Calculated properties

compound; case; method; remark; result
amorphous InGaZnO_x (In/Ga/Zn molar ratio 1/4/1); "O atom (bonded to 2 Ga and 1 Zn; 2.54 Å from the defect) at an O vacancy holding two H (charge 0; as two H on metals; the missing O was bonded to 3 Ga and 1 Zn; nearest metals Ga at 1.7 Å, Ga at 2.0 Å, Ga at 2.4 Å, Zn at 2.7 Å and Ga at 3.5 Å)"; r2SCAN meta-GGA; "not checked against measurements; a learned potential made the glass; with the core hole its sign may differ"; "initial-state O 1s core-level binding energy shift relative to the O average in the defect-free film 0.07 eV; initial-state O 1s core-level shift (CLS) from the same atom's binding energy in the pristine structure 0.16 eV"
surface reaction NH₃* + Cl* → NH₂* + HCl* on the Al-terminated NiAl(100) surface; -; harmonic transition-state theory on r2SCAN+rVV10//rev-vdW-DF2; "the same calculation in rev-vdW-DF2 missed its lab check on barriers; a lower minimum lies just before the saddle; a reactant or product has no intact minimum"; "log10 k_fwd (s⁻¹ per site, unit coverages) at 200 °C -6.2; log10 k_fwd (s⁻¹ per site, unit coverages) at 300 °C -3.0; log10 k_fwd (s⁻¹ per site, unit coverages) at 400 °C -0.8"